Cu2O(100) with 5.6 bridging OH per nm² (a model of copper's native oxide), reaction O-H* + MoCl5 → O-MoCl4* + HCl at a full inhibitor layer of butanethiol (bound by BuSH + OH* → C4H9S* + H2O; 5.6 per nm²), less one molecule per cell,, 1.43 nm² cell
functional: r2SCAN+rVV10
d$_{TS}$(H–Cl), reacting atoms: 1.35 Å
d$_{TS}$(Mo–O), reacting atoms: 1.97 Å
d$_{TS}$(O–H), reacting atoms: 1.75 Å
d$_{TS}$(Mo–Cl), reacting atoms: 2.56 Å

HCO* → CH* + O* on the Si-terminated NbSi$_2$(10$\bar{1}$2) surface
functional: harmonic transition-state theory on RPBE//rev-vdW-DF2
remark: the surface itself rearranges
log10 of the backward rate constant in site⁻¹ s⁻¹ at 300 °C and unit coverages: -5.5

InGaZnO$_4$ quenched into the amorphous state at 270 K ps⁻¹, O atom (bonded to 1 In, 1 Ga and 1 Zn at 1.91 to 2.05 Å), defect-free, quenched sample 8
functional: r2SCAN with semicore states
remark: such values missed their lab check; a learned potential made the glass
¹⁷O quadrupole coupling constant (C_Q): 4.96 MHz

AlH(CH$_3$)F on the γ-TiAl(110) surface terminated by Al
functional: r2SCAN+rVV10//rev-vdW-DF2
remark: the same calculation in rev-vdW-DF2 missed its lab check on binding energies; the slab's lower magnetic state isn't used
harmonic-oscillator adsorption free energy at 10 Pa, 200 °C: -0.81 eV
harmonic-oscillator adsorption free energy at 10 Pa, 300 °C: -0.55 eV
harmonic-oscillator adsorption free energy at 10 Pa, 400 °C: -0.28 eV

aqueous GeF$_3$-SiH$_3$ + F⁻ reaction (Ge–Si cleavage, SiGe cluster model), 3 further explicit waters, etchant at 1 mol/L, associative path
functional: r2SCAN-D4/SMD//B3LYP-D4
remark: this method missed its lab check; no saddle was found, so a constrained structure stands in for it; in ωB97M-V/SMD it lies below a neighboring minimum, so is no barrier from that side
first transition-state free energy referenced to the reactants at infinite separation (germanium–fluorine bond formation, 25 °C): 31.9 kJ/mol

reaction Cu(acac)2* → Cu(CH3C(O)CHC(CH2)O)(acac)* + H* on Al-terminated θ-CuAl2(001) precovered with 21.9 Cu per nm², 1.83 nm² cell, acac: acetylacetonate
functional: optB88-vdW//rev-vdW-DF2
remark: the same calculation in rev-vdW-DF2 missed its lab check on clean surfaces' barriers; counts from the reactant's rearranged layer; the top may be too high, as its layer is in a higher form than the reactant's; the layer is metastable; the clean surface was searched harder than the layer; it binds differently on the clean surface
transition-state energy relative to that on the clean surface, both referenced to the gas phase: 1.21 eV

orthorhombic ZrP$_2$ (zirconium diphosphide) in Pnma, #62, r2SCAN structure, axes b < a < c
functional: PBEsol + Boltzmann transport with a constant mean free path
remark: not checked against measurements
[ρ(B) − ρ(0)]/ρ(0) (orbital, B ⊥ J, mean of three axes, Bλ = 100 T nm): 2.4 %
[ρ(B) − ρ(0)]/ρ(0) (orbital, B ⊥ J, mean of three axes, Bλ = 1000 T nm): 92 %
orbital LMR at B × MFP = 100 T nm (mean of three axes): 0.91 %
orbital LMR at B × MFP = 1000 T nm (mean of three axes): 25 %

pristine tungsten (110) substrate, O atom (in ClMoO2; bonded to Mo, and to 2 W of the surface) of the adsorbed product of the step MoO2Cl2 → MoO2Cl* + Cl*, coverage 0.88 per nm²
functional: r2SCAN ΔSCF on r2SCAN+rVV10 geometries
remark: not checked against measurements; the product may have lower forms
O 1s XPS chemical shift referenced to O bonded to Mo in the free MoO$_2$Cl$_2$ molecule after addition of the adsorbate-free surface's work function: -2.88 eV
ΔBE_initial(O 1s) vs. O bonded to Mo in MoO$_2$Cl$_2$(g), with Φ of the adsorbate-free surface added: -0.02 eV
electronic relaxation part of the work-function-corrected oxygen 1s XPS shift vs. O attached to Mo in MoO$_2$Cl$_2$ vapour (Φ of the adsorbate-free surface added): -2.86 eV

free-standing HfO$_2$ slab (parent phase: antipolar orthorhombic Pbca, orientation: (011), cation layers: 3), indexed on a 10.0 × 5.2 × 5.0 Å cell, bare
functional: r2SCAN+rVV10
remark: not checked against measurements
energy of the parent bulk crystal relative to the bulk monoclinic (P21/c) phase: 24.0 meV per cation

amorphous In-Ga-Zn-O (In:Ga:Zn = 1:2:1), O atom (bonded to 3 In and 1 Zn; 2.78 Å from the defect) at interstitial H (charge -1; as a hydroxyl; nearest metals In at 2.5 Å, In at 2.6 Å, In at 2.6 Å, Ga at 2.9 Å and In at 3.0 Å)
functional: r2SCAN
remark: such values missed their lab check; a learned potential made the glass; it may ionize in a larger cell; metals trap two of the electrons, and in HSE06 such forms are almost never as stable as charge +1; includes a lasting rearrangement of the glass
¹⁷O quadrupole coupling constant (C_Q): 2.23 MHz
asymmetry η$_Q$ of the quadrupole coupling tensor: 0.88

the gas-phase reaction Ti(NHtBu)(NMe2)3 → Ti(NH2)(NMe2)3 + Me2C=CH2
functional: PBE0-D3(BJ)
remark: not checked against measurements
ΔH$_{rxn}$ at 298 K: 76.4 kJ/mol
reaction entropy at 298 K and 1 bar: 202 J/(mol K)

zinc-blende aluminum arsenide in F$\bar{4}$3m, #216, O substitutional on As ($\mathrm{O_{As}}$), charge -1, O relaxed off the site, no free-carrier scattering, 1e20 defects/cm³
functional: r2SCAN + T-matrix and Boltzmann transport
remark: this method missed its lab check on dopants that give free carriers; the defect's scattering is probably a little low
relative lowering of the 300 K lattice thermal conductivity: 69 %
defect-induced thermal resistivity at 300 K: 22 m K/kW

gas-phase dissociative attachment (e + SiH(OH)$_2$ → OH⁻ + SiH(OH))
functional: ωB97M-V//ωB97X-D3(BJ)
remark: not checked against measurements
thermochemical threshold at 0 K: 2.09 eV

amorphous In-Ga-Zn oxide (In:Ga:Zn = 4:2:3), O atom (of a hydroxyl; neighbours Zn at 2.02 Å (which has 4 O), In at 2.21 Å (6 O), Zn at 2.26 Å (5 O); H at 0.970 Å; 0.97 Å from the defect) at interstitial H (charge +1; as a hydroxyl; nearest metals Zn at 2.5 Å, Zn at 2.7 Å, Zn at 2.8 Å, In at 2.9 Å and Ga at 3.6 Å)
functional: r2SCAN with half a core hole
remark: such values missed their lab check; a learned potential made the glass
ΔE$_{onset}$ (O K-edge XAS, relative to the same atom without the defect): 2.32 eV
change in oxygen K-edge X-ray absorption centroid energy from that of the same atom without the defect: 1.15 eV

clean (0001) surface of ruthenium, reaction Ti(NMe2)4 → Ti(NMe2)3* + NMe2* (Ti(NMe2)4 = tetrakis(dimethylamido)titanium) at a full inhibitor layer of bis(dimethylamino)dimethylsilane (bound by SiMe2(NMe2)2 → SiC6H17N2* + ½ H2; 1.9 per nm²), 1.57 nm² cell, gas at 10 Pa
functional: transition-state theory on r2SCAN+rVV10
remark: not checked against measurements; a structure isn't fully relaxed; from a constrained structure, not a true saddle; the final products' energy is unknown; the inhibitors move aside, over an unknown barrier; with estimated vibrations
log10(r$_{net}$ / s⁻¹) per site at 150 °C, competing reactions neglected: -31.5
log10(r$_{net}$ / s⁻¹) per site at 250 °C, competing reactions neglected: -26.8
log10(r$_{net}$ / s⁻¹) per site at 350 °C, competing reactions neglected: -23.6

clean (0001) surface of cobalt, tricarbonyl(trimethylenemethane)ruthenium adsorbed on a full inhibitor layer of acetylacetone (enol) (bound by Hacac → C5H7O2* + ½ H2; 2.7 per nm²), less one molecule per cell,, 1.47 nm² cell
functional: transition-state theory on optB88-vdW//r2SCAN+rVV10
remark: not checked against measurements; the inhibitors move aside, over an unknown barrier; with estimated vibrations
activation energy for molecular desorption from the Arrhenius equation at 250 °C: 2.42 eV
base-10 logarithm of the rate constant for desorption of the intact molecule in s⁻¹ at 150 °C: -10.7
base-10 logarithm of the rate constant for desorption of the intact molecule in s⁻¹ at 250 °C: -5.2
base-10 logarithm of the rate constant for desorption of the intact molecule in s⁻¹ at 350 °C: -1.4

amorphous In-Ga-Zn-O (In:Ga:Zn = 1:1:2), Zn atom (bonded to 4 O; 3.74 Å from the defect) at interstitial H (charge +1; as a hydroxyl; nearest metals In at 2.5 Å, In at 2.6 Å, Zn at 2.7 Å, In at 2.8 Å and Zn at 2.8 Å)
functional: r2SCAN
remark: such values missed their lab check; a learned potential made the glass; the sign means little, as η is near 1
zinc-67 quadrupolar coupling C_Q: 18.5 MHz
asymmetry η$_Q$ of the quadrupole coupling tensor: 0.91

adsorbate-free Ge(001)-(2×1), reaction Si2H6(g) → Si2H5* + H* (dissociative adsorption; Si2H5 goes to the Sn atom and H to the Ge atom) at neighbouring atoms of two dimers in one row (bare Ge and bare Sn), 2.56 nm² cell
functional: transition-state theory on RPBE//r2SCAN+rVV10
remark: r2SCAN+rVV10 missed its lab check on barriers
log rate (base 10, s⁻¹ per free site) with the gas at 1 Torr as the initial state, at 300 °C: -7.3
log rate (base 10, s⁻¹ per free site) with the gas at 1 Torr as the initial state, at 400 °C: -6.0
log rate (base 10, s⁻¹ per free site) with the gas at 1 Torr as the initial state, at 500 °C: -5.0

dissociative attachment process e + WH$_2$Cl$_2$ → H⁻ + WHCl$_2$ in the gas phase
functional: PBE0-D3(BJ)//ωB97X-D3(BJ)
remark: not checked against measurements
thermochemical threshold at 0 K: 2.23 eV

SiClN(CH$_3$)$_2$* → N(CH$_3$)$_2$* + SiCl* on Si-terminated IrSi(011) (b < a < c)
functional: RPBE//rev-vdW-DF2
remark: not checked against measurements
reaction energy with each species adsorbed separately: 0.32 eV

amorphous In-Ga-Zn-O (In:Ga:Zn = 5:1:3), In atom (bonded to 5 O; 3.83 Å from the defect) at an O vacancy (charge +2; the missing O was bonded to 1 Ga and 2 Zn; nearest metals Zn at 2.4 Å, Zn at 2.5 Å, Ga at 2.7 Å, In at 2.9 Å and Ga at 3.4 Å)
functional: r2SCAN
remark: such values missed their lab check, which had only other elements; a learned potential made the glass; the sign means little, as η is near 1
C_Q(¹¹⁵In): -235 MHz
asymmetry η$_Q$ of the quadrupole coupling tensor: 0.91

clean (110) surface of GaAs, O atom (bonded to Mo, and to Ga of the surface; one of 2 alike) of intact adsorbed MoO2Cl2, coverage 0.74 per nm²
functional: r2SCAN ΔSCF on r2SCAN+rVV10 geometries
remark: not checked against measurements; less sure, as electrons probably drifted into a level that the hole pulls down
O 1s core-level shift with respect to Mo-bound O in gaseous MoO$_2$Cl$_2$: -2.36 eV
electronic relaxation part of the oxygen 1s XPS shift, referenced to O attached to Mo in MoO$_2$Cl$_2$ vapour: -2.61 eV

the gas-phase dissociative electron attachment e⁻ + WHF → WF⁻ + H
functional: CCSD(T)//ωB97X-D3(BJ)
remark: not checked against measurements
thermochemical threshold at 0 K: 1.72 eV

α-cristobalite SiO$_2$(101) surface with a single-silanol density of 4.9 nm⁻², reaction O-H* + MoOCl4 → O-MoCl4(OH)* (addition across a double bond), 1.63 nm² cell
functional: r2SCAN+rVV10
remark: not checked against measurements
E$_{ads}$ before reaction (negative = bound): -0.94 eV
reaction energy relative to the separated reactants: -0.40 eV